DFT results

compound & space group & functional & result \\
\hline
LaTc$_4$Ge$_2$ & Cmmm, orthorhombic & DFT (r2SCAN) & mean Bader effective charge Q$_B$ of La 1.55 e; mean Bader effective charge Q$_B$ of Tc -0.04 e; mean Bader effective charge Q$_B$ of Ge -0.69 e \\
Ba$_6$AsSe$_2$Cl$_3$ & C2/m, monoclinic & r2SCAN+rVV10 & mean Bader effective charge Q$_B$ of Ba 1.30 e; mean Bader effective charge Q$_B$ of As -1.94 e; mean Bader effective charge Q$_B$ of Se -1.52 e; mean Bader effective charge Q$_B$ of Cl -0.94 e \\
Ba$_2$PtInO$_6$ & Fm-3m, cubic & DFT (r2SCAN) & mean Bader effective charge Q$_B$ of Ba 1.59 e; mean Bader effective charge Q$_B$ of Pt 1.81 e; mean Bader effective charge Q$_B$ of In 2.04 e; mean Bader effective charge Q$_B$ of O -1.17 e \\
Y$_2$ScMg$_8$ & C2/m, monoclinic & DFT (r2SCAN) & mean Bader effective charge Q$_B$ of Y 0.92 e; mean Bader effective charge Q$_B$ of Sc 0.75 e; mean Bader effective charge Q$_B$ of Mg -0.32 e \\
ScHfTe$_4$ & P2/m, monoclinic & r2SCAN+rVV10 & mean Bader effective charge Q$_B$ of Sc 1.63 e; mean Bader effective charge Q$_B$ of Hf 1.79 e; mean Bader effective charge Q$_B$ of Te -0.86 e \\
EuPdTl2 & Cmcm & DFT (r2SCAN) & mean Bader effective charge Q$_B$ of Eu 1.31 e; mean Bader effective charge Q$_B$ of Pd -0.74 e; mean Bader effective charge Q$_B$ of Tl -0.28 e \\
K2CdTe2 & Ibam & r2SCAN+rVV10 & mean Bader effective charge Q$_B$ of K 0.80 e; mean Bader effective charge Q$_B$ of Cd 0.51 e; mean Bader effective charge Q$_B$ of Te -1.06 e \\
AcAgOSe & P4/nmm, tetragonal & DFT (r2SCAN) & mean Bader effective charge Q$_B$ of Ag 0.25 e; mean Bader effective charge Q$_B$ of Ac 2.18 e; mean Bader effective charge Q$_B$ of O -1.44 e; mean Bader effective charge Q$_B$ of Se -0.99 e \\
CaFe2Ga2C & P4/mmm & DFT (r2SCAN) & mean Bader effective charge Q$_B$ of Ca 1.33 e; mean Bader effective charge Q$_B$ of Fe 0.33 e; mean Bader effective charge Q$_B$ of Ga -0.37 e; mean Bader effective charge Q$_B$ of C -1.26 e \\
Ba5ScTi4O15 & Cm & DFT (r2SCAN) & mean Bader effective charge Q$_B$ of Ba 1.58 e; mean Bader effective charge Q$_B$ of Sc 2.08 e; mean Bader effective charge Q$_B$ of Ti 2.30 e; mean Bader effective charge Q$_B$ of O -1.28 e \\
chalcopyrite cadmium germanium arsenide & - & r2SCAN+rVV10 & mean Bader effective charge Q$_B$ of Cd 0.55 e; mean Bader effective charge Q$_B$ of Ge 0.54 e; mean Bader effective charge Q$_B$ of As -0.55 e \\
EuBi$_2$O$_4$I & P4/mmm, tetragonal & DFT (r2SCAN) & mean Bader effective charge Q$_B$ of Eu 2.12 e; mean Bader effective charge Q$_B$ of Bi 1.83 e; mean Bader effective charge Q$_B$ of O -1.28 e; mean Bader effective charge Q$_B$ of I -0.64 e \\
KAgMnBr$_6$ & P312, trigonal & r2SCAN+U+rVV10 & mean Bader effective charge Q$_B$ of K 0.85 e; mean Bader effective charge Q$_B$ of Ag 0.73 e; mean Bader effective charge Q$_B$ of Mn 1.38 e; mean Bader effective charge Q$_B$ of Br -0.50 e \\
La$_4$RhPd$_3$ & Pmm2, orthorhombic & DFT (r2SCAN) & mean Bader effective charge Q$_B$ of La 1.35 e; mean Bader effective charge Q$_B$ of Rh -1.43 e; mean Bader effective charge Q$_B$ of Pd -1.33 e \\
Rh$_3$Ga$_4$ & R-3m, rhombohedral & DFT (r2SCAN) & mean Bader effective charge Q$_B$ of Rh -0.77 e; mean Bader effective charge Q$_B$ of Ga 0.58 e \\
Ba2Ag4SbAs3 & P-4m2 & DFT (r2SCAN) & mean Bader effective charge Q$_B$ of Ba 1.34 e; mean Bader effective charge Q$_B$ of Ag -0.09 e; mean Bader effective charge Q$_B$ of Sb -0.14 e; mean Bader effective charge Q$_B$ of As -0.73 e \\